Simulation summary

Within r²SCAN+rVV10, 1T-palladium diselenide is found to have a bulk modulus of 64 GPa.
Within r2SCAN, La2Y5Hf6N15 (Cm) is found to have a magnetic moment of 0.00 μB per atom.
Within HSE06, inverse spinel cadmium stannate (Imma) is found to have a theoretical band gap of 1.86 eV.
Within r²SCAN+rVV10, Cs2Dy2SeS3 (R-3m) is found to have a volume of 29.4 Å³ per atom.
ScRh2Ga (Fm-3m) was studied in r2SCAN, where its magnetic moment equals 0.00 μB per atom.
Within r2SCAN, Pd<sub>2</sub>NiSc<sub>3</sub> (P4/mmm) is found to have a density of 6.57 g/cm³, an energy above competing phases of 4 meV/atom, a cohesive energy of 4.91 eV/atom and a states at Fermi level of 0.59 per eV per atom.
Ba4Be4Ge19 (I-43m) was studied in HSE06, where its theoretical least direct gap equals 0.79 eV and its theoretical band gap with spin-orbit coupling equals 0.76 eV.
Au<sub>2</sub>CoFe<sub>6</sub> (P4/nmm) was studied in r2SCAN, where its theoretical band gap equals 0.00 eV.
Within r²SCAN+rVV10, TiCuRbO<sub>3</sub> (Cmcm) is found to have a volume of 17.0 Å³ per atom.
AgBa<sub>2</sub>NaTe<sub>2</sub>F<sub>2</sub> (P-4m2) was studied in HSE06, where its theoretical least direct gap equals 2.76 eV and its density equals 5.52 g/cm³.
Si<sub>16</sub>S<sub>31</sub> (P1) was studied in r²SCAN+rVV10, where its shear modulus equals 22 GPa and its Young's modulus equals 53 GPa.
WLa<sub>2</sub>O<sub>6</sub> (P2<sub>1</sub>2<sub>1</sub>2<sub>1</sub>) was studied in r2SCAN, where its shear modulus equals 34 GPa and its Young's modulus equals 92 GPa.
The (101) surface of Y2MgTe4 (Pnma) was studied in r²SCAN+rVV10, where its ionization energy equals 4.94 eV.
The (001) surface of BeTa (Cmcm) was studied in r2SCAN, where its work function equals 4.08 eV.
Within r2SCAN, Rh<sub>2</sub>Er<sub>5</sub>B<sub>8</sub> (Immm) is found to have a density of 9.66 g/cm³, an energy above competing phases of 133 meV/atom and a states at Fermi level of 0.35 per eV per atom.
Within HSEsol, Al<sub>2</sub>Mg<sub>5</sub>Na<sub>4</sub>SiP<sub>8</sub> (P1) is found to have a theoretical least direct gap of 2.39 eV, a density of 2.20 g/cm³ and an energy above competing phases of -12 meV/atom.
Within r2SCAN, Co<sub>2</sub>Ta<sub>4</sub>C (Fd-3m) is found to have a formation energy of -0.40 eV per atom.
Co<sub>4</sub>LaSi<sub>3</sub>P<sub>9</sub> (R3) was studied in HSE06, where its theoretical least direct gap equals 0.08 eV and its theoretical band gap with spin-orbit coupling equals 0.08 eV.
The (001) surface of Na4CuSc2In3ZrS12 (P2/m) was studied in r²SCAN+rVV10, where its ionization energy equals 6.49 eV.
Within r2SCAN, the (021) surface of Ni<sub>3</sub>Tm<sub>2</sub>Si<sub>5</sub> (Ibam) (spin-restricted) is found to have a surface energy of 1.60 J/m².
The (10-17) surface of Bi<sub>2</sub>AgTe<sub>4</sub> (R-3m) was studied in LDA, where its work function equals 5.03 eV.
Cs3Ga2SiAsTe5 (P-1) was studied in r²SCAN+rVV10, where its volume equals 38.2 Å³ per atom.
Ba<sub>3</sub>SiO<sub>5</sub> (tribarium silicate) (I4/mcm) was studied in HSE06, where its theoretical least direct gap equals 5.04 eV.
Within r²SCAN+rVV10, BaLaZn3 (Cmcm) is found to have a volume of 27.6 Å³ per atom.